Calculated properties

FrRb2PtO4 in Immm | DFT (r2SCAN) | net magnetic moment μ: 0.00 μB per atom
NbEu₃O₆ in P2₁/c, no. 14 | DFT (r2SCAN) | net magnetic moment μ: 2.00 μB per atom
TiCrS₃ in R3̄, no. 148 | DFT (r2SCAN) | net magnetic moment μ: 0.80 μB per atom
NbCoBa₂O₆ in I4/mmm, no. 139 | r2SCAN+U | net magnetic moment μ: 0.00 μB per atom
AlPdMg₂Ba in P4/mmm, no. 123 | DFT (r2SCAN) | net magnetic moment μ: 0.18 μB per atom
ZnTi₃ in Pm3̄n, no. 223 | DFT (r2SCAN) | net magnetic moment μ: 0.00 μB per atom
PtIrFe₂ in Cmmm, no. 65 | DFT (r2SCAN) | net magnetic moment μ: 0.00 μB per atom
AlWRu₂ in Fm3̄m, no. 225 | DFT (r2SCAN) | net magnetic moment μ: 0.13 μB per atom
Sn₄CoLa₂ in Amm2, no. 38 | DFT (r2SCAN) | net magnetic moment μ: 0.00 μB per atom
Ti4NbN2 in R-3m | DFT (r2SCAN) | net magnetic moment μ: 0.14 μB per atom
Ba₆Sb₃O₂ in I4/mmm, no. 139 | r2SCAN+rVV10 | net magnetic moment μ: 0.00 μB per atom
Li3VCl6 in C2 | r2SCAN+U | net magnetic moment μ: 0.20 μB per atom
Ti6MoPd in I4/mmm | DFT (r2SCAN) | net magnetic moment μ: 0.00 μB per atom
Au₃PoO₆ in C2/m, no. 12 | DFT (r2SCAN) | net magnetic moment μ: 0.00 μB per atom
In₂Ni₉Ti in P4/mmm, no. 123 | DFT (r2SCAN) | net magnetic moment μ: 0.14 μB per atom
Al₂Ir₂FeHf₂Mg in P4̄m2, no. 115 | DFT (r2SCAN) | net magnetic moment μ: 0.00 μB per atom
CoBiTlCl₆ in P312, no. 149 | r2SCAN+U+rVV10 | net magnetic moment μ: 0.33 μB per atom
PdIr₃Fe₄ in Pmmm, no. 47 | DFT (r2SCAN) | net magnetic moment μ: 0.00 μB per atom
Tl₂UO₁₀P₂ in P1̄, no. 2 | DFT (r2SCAN) | net magnetic moment μ: 0.00 μB per atom
Co₂Fe₂YB in Cmm2, no. 35 | DFT (r2SCAN) | net magnetic moment μ: 0.00 μB per atom [lab value: Co2Fe2YB (P6/mmm): saturation moment per atom 0.917 μB]
NiCo₃P₄O₁₆ in Pm, no. 6 | r2SCAN+U | net magnetic moment μ: 0.00 μB per atom
CsAgPaS3 in Cmcm | r2SCAN+rVV10 | net magnetic moment μ: 0.00 μB per atom
AlPuO3 in Pm-3m | DFT (r2SCAN) | net magnetic moment μ: 0.00 μB per atom
C₁₄H₆CaCuN₂O₈ in P2₁/c, no. 14 | r2SCAN+rVV10 | net magnetic moment μ: 0.03 μB per atom